DFT results

compound & case & theory & remark & spin-up minus spin-down s-electron count in the atomic PAW sphere [electrons] & np↑ − np↓ within the atomic PAW sphere [electrons] & local d spin magnetization in the PAW sphere [electrons] \\
\hline
amorphous InGaZnO₄ with a low mass density of 5.53 g cm⁻³ & In atom (neighbours O at 2.08, 2.13, 2.13, 2.22 and 2.39 Å; nearest metal Zn at 3.13 Å; 2.81 Å from the defect) at an O vacancy with one H 3.2 Å away (charge 0; as H on metal; the missing O was bonded to 3 In and 1 Ga; the metals nearest to the vacant site are In at 1.9 Å, Zn at 2.1 Å, In at 2.3 Å, Ga at 3.0 Å and Ga at 3.5 Å) & HSE06 on r²SCAN geometries & a learned potential made the glass; this form is never the stable one in HSE06 & 0.011 & 0.006 & 0.001 \\